At the r²SCAN+rVV10 level, Li6WNiAs4 (I222) shows a bulk modulus K of 52 GPa.
At the r2SCAN meta-GGA level, MnBeB3 (Cm) shows a bulk modulus K of 242 GPa.